RPBE//rev-vdW-DF2 predicts that dissociation of adsorbed H2 into 2 adsorbed H atoms on Mo(111) has an activation barrier from the adsorbed reactant of 0.10 eV and an energy of the transition state relative to the gas-phase reactant of 0.07 eV.

r²SCAN+rVV10//rev-vdW-DF2 predicts that the reaction RuCl2(CO)3* → RuCl(CO)3* + Cl* on Ru(0001) (remark: the same calculation in rev-vdW-DF2 missed its lab check; it probably has a faster way to split; further bonds break past the saddle) has an activation barrier from the adsorbed reactant of 0.02 eV and an energy of the transition state relative to the gas-phase reactant of -5.35 eV.